Simulation summary

With a mean-field microkinetic model on rev-vdW-DF2 (worse than guessing on published processes), we obtain for the thermal ALD cycle MoCl4 / purge / (CH3)2NNH2 / purge for Mo on Mo(110) (doses: 10 Pa for 2 s then 100 Pa for 10 s, with 5 s purges) (remark: this model missed its lab check; no growth of Mo, with solid C favoured; that may be false, as this functional puts deposition too far uphill) a net Mo GPC at 200 °C of 0.00 atoms/nm² and a net Mo GPC at 300 °C of 0.00 atoms/nm².

With r2SCAN-D4//ωB97X-D3(BJ), we obtain for the gas-phase ion-pair formation e⁻ + GeCl3(NCO) → GeCl2(NCO)⁺ + Cl⁻ + e⁻ (remark: not checked against measurements) a thermochemical threshold at 0 K of 8.63 eV.